compound  space group  theory  result
HfNbO4  P-4m2  PBE  density of states within about 0.2 eV of the Fermi level 0.659 states/eV per atom
trigonal Ti$_{2}$Si$_{3}$C$_{3}$Sn$_{2}$  P3m1  PBEsol  density of states within about 0.2 eV of the Fermi level 0.577 states/eV per atom; spin polarisation near the Fermi level 10.47 %; largest spin moment on one atom 0.287 μB